Formula & Space group & Case & Theory & G_H [GPa] & Polycrystalline Young's modulus (Hill) [GPa] & Poisson's ratio (Hill) & v_L (polycrystal) [km/s] & Aggregate shear-wave velocity V_S [km/s] \\
\hline
ScLaO3 & Imma & fixed LaYO3 cell & DFT (PBEsol) & 37.78 & 97.91 & 0.296 & 5.059 & 2.725 \\